First-principles data

With r²SCAN, we obtain for PbSbAsO6 in P-31c an effective mass of electrons of 0.39 m0.

Calculations on the neutral H interstitial in Hf3SSe5 in P3m1, no. 156 (36-atom cell, from the pure elements) with rVV10 (remark: doubtful: it includes the strain energy of another functional's geometry) yield a defect formation enthalpy ΔH_f of 0.93 eV.

With GGA-PBE, we obtain for a Ge-on-N substitution (site 3 of 3) in ordered Sc0.8Al0.2N in Immm, no. 71 (20% Ge) a calculated occupied-unoccupied gap of 0.000 eV.

With r²SCAN, we obtain for Ga6PN5 in P31m a hole conductivity effective mass (directional harmonic mean) of 0.435 m0, a G_Hill of 97.82 GPa, a Young's modulus (Voigt–Reuss–Hill average) of 245.7 GPa, a maximum zone-centre phonon frequency ω_max of the modelled cell of 660.7 cm^-1, an energy relative to the composition-weighted average of GaN and GaP in their P63mc forms of 116.7 meV per atom and a Poisson's ratio (Voigt–Reuss–Hill average) of 0.256.

With r²SCAN, we obtain for ordered GeSe0.5Te0.5(010) surface in Cm, no. 8 (12.1 Å film) an average nearest-neighbor distance of 2.589 Å, a film thickness measured between the outermost atomic centers of 10.36 Å and a minimum distance between any two atoms of 2.458 Å.

With r²SCAN, we obtain for Sn2GeSiO8 in C2/m, no. 12 an average volume per atom of 10.3 Å^3/atom.

With GGA-PBE, we obtain for ordered Ta0.5Nb0.5C(11-20) surface in P-6m2, no. 187 (7.8 Å film) a mean density of states in a window of roughly ±0.2 eV centred on E_F of 0.665 states/eV per atom.

Calculations on B2 MnRh(110) surface (8.4 Å film) with DFT-LDA yield a magnetic moment of 1.87 μB per atom.

With GGA-PBEsol, we obtain for rutile rhodium dioxide(100) surface (11.2 Å film) an average nearest-neighbor distance of 1.938 Å, a film thickness measured between the outermost atomic centers of 10.79 Å and a minimum distance between any two atoms of 1.923 Å.

With BLYP, we obtain for tetragonal scheelite bismuth vanadate(001) surface in I4_1/a, no. 88 (11.6 Å film) an electron affinity of 4.89 eV.

Calculations on AlInI6O18 in P3, no. 143 with SevenNet-0+D3(BJ) (machine-learned potential) yield an enthalpy of formation of -0.91 eV/atom.

Calculations on a vanadium-on-Ti substitution in lead hafnium titanium oxide (Pb2HfTiO6) in Pmm2, no. 25 (1 in 4) with GGA-PBEsol yield a cell spin magnetic moment of 1 μB and a largest atomic spin magnetic moment of 0.632 μB.

Calculations on a Si-on-In substitution in BInP2 in P-4m2, no. 115 (1 in 8) with GGA-PBE yield a calculated occupied-unoccupied gap of 0.000 eV.

With r²SCAN, we obtain for the (110) surface of CuSe in F-43m (5.7 Å film) a mean density of states in a window of roughly ±0.2 eV centred on E_F of 1.164 states/eV per atom.

Calculations on the (100) surface plane of titanium nickel germanide (TiNiGe2) in Pmn2_1, no. 31 (7.8 Å film) with GGA-PBE yield a mean density of states in a window of roughly ±0.2 eV centred on E_F of 0.589 states/eV per atom.

Calculations on P substituting for Te (site 2 of 4) in a sheet of WMoTe4 (12.5% P) with GGA-PBE (remark: doubtful) yield a work function φ of 4.63 eV.